Computed values

At the DFT (r2SCAN) level, ScMgNiPt (F-43m) shows a shortest Mg–Ni bond length of 2.73 Å, a shortest Sc–Ni bond length of 2.73 Å and a shortest Sc–Pt bond length of 2.73 Å.

According to r²SCAN+rVV10, Na₃Sc₃UTe₈ (R3̄m) has a heat of formation of -1.30 eV/atom.